Simulation summary

Ca$_2$BiF [P2$_1$/c, No. 14], (001) surface plane, thickness t = 10.3 Å by HSE06 => E$_{vac}$ − E$_{CBM}$ 2.28 eV
YHfGe [P4/nmm, No. 129], Sc$_\text{Hf}$ center, site fraction 1/8 by mBEEF (remark: doubtful: it includes the strain energy of another functional's geometry) => substitution energy -0.04 eV
Ti$_2$SiAs$_3$ [P-4m2, No. 115], Ta$_\text{Ti}$ center, site fraction 1/8 by r2SCAN => substitution energy 0.62 eV
Hf$_2$Co$_2$In [P4/mbm, No. 127], (100) surface plane, thickness t = 3.5 Å by PET-OMat-S (machine-learned potential) => surface formation energy 1.62 J/m2
Sc$_5$SbTe$_4$ [I4/m, No. 87], (001) surface plane, thickness t = 8.7 Å by HSE06 => density of states within about 0.2 eV of the Fermi energy 0.505 states/eV per atom
CdAl$_4$As$_4$Se [R3m, No. 160], S$_\text{As}$ center (site 1 of 4), site fraction 1/16 by PBEsol => calculated max. energy gap near E$_F$ 1.183 eV, calculated energy gap between occupied and unoccupied states 0.000 eV
CaCO3-IIIb [P-1], neutral Ca vacancy (8-fold site), 40-atom cell, from the pure elements by r2SCAN => ΔE$_f$ 10.66 eV
β-tungsten, Sn$_\text{W}$ center (14-fold site), site fraction 1/32 by HSE06 => density of states within about 0.4 eV of the Fermi energy 0.320 states/eV per atom
CoNiCuSi [F-43m, No. 216] by r2SCAN (remark: doubtful) => max. atomic spin moment m$_s$ 1.137 μB
Zr$_6$C$_3$O$_2$ [C2/m, No. 12], (110) surface plane, thickness t = 4.7 Å by HSE06 => density of states within about 0.2 eV of the Fermi energy 0.448 states/eV per atom
BaAu$_3$Si [R3, No. 146], neutral v$_\text{Au}$ center, 35-atom host supercell by r2SCAN => density of states within about 0.4 eV of the Fermi energy 0.312 states/eV per atom
Al$_2$MoO$_6$ [P4$_2$/mnm, No. 136], (001) surface plane, thickness t = 4.3 Å by r2SCAN => surface formation energy 2.01 J/m2
Al$_2$Ga$_4$P$_5$As [P1, No. 1] by PBEsol => enthalpy of formation -0.44 eV atom⁻¹
TiB [Pnma], (110) surface, 8.1 Å film by LDA => calculated VBM–CBM gap 0.00 eV [measured: bulk TiB (Pnma): band gap 0 eV (a metal, no gap)]
CsAgPbF$_6$ [P312, No. 149], neutral v$_\text{F}$ center, 27-atom host supercell by SOGGA => net magnetic moment of the simulation cell (spin only) 1 μB, max. atomic spin moment m$_s$ 0.523 μB
Ca$_3$SeC$_3$ [P-6m2, No. 187], (11-20) surface plane, thickness t = 10.1 Å by PBEsol => ionization energy 3.31 eV